Simulation summary

crystal, space group, case, functional, remark, result
Sc2SiTe, #166, "As_Si, on 1 of 7 sublattice sites", optB88-vdW, -, electronic DOS in a window of about ±0.4 eV centered on the Fermi energy 0.246 states/eV per atom
TiZrSe4, #10, "Na_Zr, on 1 of 4 sublattice sites", rVV10, -, electronic DOS in a window of about ±0.4 eV centered on the Fermi energy 0.403 states/eV per atom
Pt7Sc, #225, "neutral O_i, 32-atom supercell", r2SCAN+D3(BJ), -, electronic DOS in a window of about ±0.4 eV centered on the Fermi energy 0.840 states/eV per atom
UNi4Zn, F-43m, "neutral U-on-Zn antisite, 24-atom cell", hybrid DFT (HSE06), -, electronic DOS in a window of about ±0.4 eV centered on the Fermi energy 0.467 states/eV per atom; spin polarization P close to the Fermi level -5.53 %; total spin magnetic moment of the cell 13.68 μB; maximum spin magnetic moment on a single atom 1.470 μB
Cu4ScLa, #65, "Ni_Cu, on 1 of 16 sublattice sites", optB88-vdW, -, electronic DOS in a window of about ±0.4 eV centered on the Fermi energy 0.690 states/eV per atom
SnGa2Sr5, #69, "neutral V_Sr (8-fold site), 32-atom supercell", DFT (PBEsol), -, electronic DOS in a window of about ±0.4 eV centered on the Fermi energy 0.782 states/eV per atom
BaPdCu5P2, P4/mmm, -, r2SCAN-L, -, electronic DOS in a window of about ±0.4 eV centered on the Fermi energy 0.339 states/eV per atom
Nb4N5, #87, -, WC, -, electronic DOS in a window of about ±0.4 eV centered on the Fermi energy 0.241 states/eV per atom
RuVNb4, #123, "Cu_Ru, on 1 of 4 sublattice sites", hybrid DFT (HSE06), -, electronic DOS in a window of about ±0.4 eV centered on the Fermi energy 0.797 states/eV per atom
Ni3Ag6Sb2, C2/m, -, AM05, -, electronic DOS in a window of about ±0.4 eV centered on the Fermi energy 0.533 states/eV per atom
Y2Sb, #62, -, DFT (r2SCAN), -, electronic DOS in a window of about ±0.4 eV centered on the Fermi energy 0.953 states/eV per atom
Nb3Si2, #127, -, rSCAN, "doubtful: the average over energy may be far from the value at the Fermi level itself, and can even change the other way", electronic DOS in a window of about ±0.4 eV centered on the Fermi energy 0.541 states/eV per atom
TiZrTe4, #10, -, r2SCAN+D3(BJ), -, electronic DOS in a window of about ±0.4 eV centered on the Fermi energy 0.389 states/eV per atom
Cr8WNb3, #156, "vanadium-for-Nb substitution (next to 12 Cr, 3 Nb and 1 W), on 1 of 9 sublattice sites", hybrid DFT (HSE06), -, electronic DOS in a window of about ±0.4 eV centered on the Fermi energy 0.703 states/eV per atom
AgAu2Y3Mg3, #189, -, DFT (r2SCAN), -, electronic DOS in a window of about ±0.4 eV centered on the Fermi energy 0.734 states/eV per atom
V3AsN, #63, "O_N, on 1 of 6 sublattice sites", DFT (LDA), -, electronic DOS in a window of about ±0.4 eV centered on the Fermi energy 0.938 states/eV per atom
Co2FeTi3, #123, -, r2SCAN+rVV10, doubtful, electronic DOS in a window of about ±0.4 eV centered on the Fermi energy 0.548 states/eV per atom; spin polarization P close to the Fermi level 51.39 %; maximum spin magnetic moment on a single atom 1.463 μB
Ta2Nb3V2C7, #160, "N_C (site 5 of 7), 4.76% N-doped", rev-vdW-DF2, -, electronic DOS in a window of about ±0.4 eV centered on the Fermi energy 0.436 states/eV per atom
PdPt2TeSe5, #8, -, rVV10, -, electronic DOS in a window of about ±0.4 eV centered on the Fermi energy 0.350 states/eV per atom; energy relative to the composition-weighted average of Pt2PdTe6 and Pt2PdSe6 in their P-31m forms 6.354 meV per atom
Sc3ZrGa12, P4/mmm, "neutral Sc vacancy (site 1 of 2), 32-atom cell", r2SCAN+rVV10, -, electronic DOS in a window of about ±0.4 eV centered on the Fermi energy 0.365 states/eV per atom
Al5Ag, #164, "Ni_Al (site 1 of 3), on 1 of 20 sublattice sites", DFT (PBEsol), doubtful, electronic DOS in a window of about ±0.4 eV centered on the Fermi energy 0.321 states/eV per atom
ScPt4Al3, R-3m, -, HSE12s, -, electronic DOS in a window of about ±0.4 eV centered on the Fermi energy 0.259 states/eV per atom
Hf5Ga2Sb, Fmmm, "Sn substituting for Sb, 1 in 4", rev-vdW-DF2, -, electronic DOS in a window of about ±0.4 eV centered on the Fermi energy 1.012 states/eV per atom
Ta5W2, R-3m, -, OFR2, -, electronic DOS in a window of about ±0.4 eV centered on the Fermi energy 0.952 states/eV per atom